Task: estimate the PBE result for an ordered Hf0.5Ti0.5H2(11-20) slab (R-3m) (8.2 Å thick layer).
Answer: density of states within about 0.2 eV of the Fermi level 0.485 states/eV per atom

Task: estimate the PBE+D3(BJ) result for a neutral missing Ga atom (site 8 of 8) in ordered GaSe0.5S0.5 (P3m1) (48-site supercell, all Δμ = 0 relative to the elemental phases).
Answer: defect formation energy 3.07 eV

Q: What does optB86b-vdW give for a neutral Ag-on-Zn antisite in PtAgCuZn (Pmm2) (32-atom cell)?
A: The density of states within about 0.4 eV of the Fermi level is 0.318 states/eV per atom.

Q: What does PBE give for HfWO4 (P4/mmm)?
A: The density of states within about 0.4 eV of the Fermi level is 0.650 states/eV per atom.